Calculated properties

crystal & symmetry & case & functional & result \\
\hline
hcp Cr & P6$_3$/mmc & - & GGA-PBEsol & mean density of states in a window of roughly ±0.2 eV centred on E$_F$ 1.520 states/eV per atom; mean Fermi velocity ⟨v$_F$⟩ 3.275 10⁵ m/s \\
alpha-SnO & P4/nmm & -1.6% biaxial strain in the (001) plane & rSCAN & mean density of states in a window of roughly ±0.2 eV centred on E$_F$ 0.043 states/eV per atom \\
D03 AlCu$_3$ & - & - & r²SCAN & mean density of states in a window of roughly ±0.2 eV centred on E$_F$ 0.254 states/eV per atom; mean Fermi velocity ⟨v$_F$⟩ 12.33 10⁵ m/s; relative total energy (Pmmm phase taken as zero) -30.94 meV per atom \\
trigonal GeSi$_2$C$_3$ & P3m1 & - & r²SCAN & mean density of states in a window of roughly ±0.2 eV centred on E$_F$ 0.211 states/eV per atom \\